Computed values

Q: What does DFT (PBEsol) give for ZnCu₂Ca₂(310) surface in No. 71?
A: The work function is 3.2 eV.